MgZnSi2O6 (R3); PBE+U (remark: doubtful: it includes the strain energy of another functional's geometry); energy of mixing from ZnSiO3 and MgSiO3 in the R32 structure: -8.054 meV/atom